Calculated properties

At the GGA-PBE level, ZrHf5N6 (P-6m2) shows a formation energy of -1.73 eV/atom.

According to PET-OMAD-S (machine-learned potential), Sn2C3Si3 (P3m1) has a formation energy of 1.13 eV/atom.

At the PBE+D3(BJ) level, ordered ZnS0.5Se0.5 (Pmn21) (ε_biax = +0.8% in the (010) plane) shows a theoretical band gap of 1.56 eV.

According to rVV10, PtHfTe4 (P2/m) has a density of states within about 0.2 eV of the Fermi level of 0.404 states/eV per atom.